* Co3Ni3Cu (P63/m), neutral Ni vacancy, 28-atom cell, from the pure elements: SevenNet-l3i5 (machine-learned potential) defect formation enthalpy ΔH_f 1.5 eV